compound  symmetry  method  calculated widest gap in the density of states around E$_{F}$ [eV]  calculated energy separation between the highest filled and lowest empty states [eV]
Al$_{2}$PSb  #160  r²SCAN  0.824  0.824